HSE06, on the structure from r2SCAN, of the electrons alone run on BeSiP2 in I-42d finished: refractive index in HSE06 = 2.885, birefringence in HSE06 = 0.013
DFT (r2SCAN) run on TiFeRh2 in Fm-3m finished: density = 9.22 g/cm³, cohesive energy = 5.59 eV/atom, states at Fermi level = 1.051 per eV per atom
an optimally tuned hybrid (PBE-based) run on Rb2LiVO4 in Cmc21 finished: tuned share of exact exchange at short range = 24.0 %, spread of the Wannier function that it's tuned on = 1.22 Å²
DFT-PBEsol run on PuAsSe in P4/nmm finished: net moment = 1.59 μB/atom
r2SCAN+U run on LiNi₃FeO₅ in Cm finished: net moment = 0.00 μB/atom
DFT (r2SCAN) run on Sr₂TiReO₆ in I4/m finished: volume = 12.2 Å³/atom
PBEsol+DMFT at 600 K run on layered Li₂MnO₃, double counting: following, kelvin: 600 finished: magnetic ions' share of the states at the poorer edge of the gap by DMFT, taken as 0 if there is no gap or a wide band sets it = 62 %, mean lasting moment of the Mn atoms by DMFT = 2.9 μB
DFT (r2SCAN) run on GdPt₈Sn in Amm2 finished: volume = 16.6 Å³/atom
DFT (r2SCAN) run on TiTc2Al in Fm-3m finished: density = 7.83 g/cm³, cohesive energy = 5.61 eV/atom, states at Fermi level = 1.19 per eV per atom
G0W0 from r2SCAN, before the exciton run on Al₂GeO₄(OH)₂ in C2/c finished: calculated band gap by G0W0, before the exciton = 7.83 eV
hybrid DFT (HSE06) run on Li₅MnN₄ in P4̄2m finished: calculated band gap = 1.15 eV
DFT (r2SCAN) run on CePdBi in F-43m finished: density = 9.36 g/cm³, energy above competing phases = -87 meV/atom, cohesive energy = 4.48 eV/atom
r2SCAN+rVV10 run on ZnMn2S3 in Cm finished: volume = 19.7 Å³/atom
hybrid DFT (HSE06) run on KPdF3 in I4/mcm finished: calculated least direct gap = 3.84 eV, density = 4.33 g/cm³, energy above competing phases = -2 meV/atom; vs expt.: KPdF3 (orthorhombic, GdFeO3 type, Pnma): density 4.4 g/cm³ (calculated from X-ray cell)
DFT (r2SCAN) run on BaRhTeF in P4/nmm finished: energy of formation = -2.08 eV/atom
DFT (r2SCAN) run on GdPdPt3 in C2 finished: density = 15.70 g/cm³, cohesive energy = 5.85 eV/atom, states at Fermi level = 0.71 per eV per atom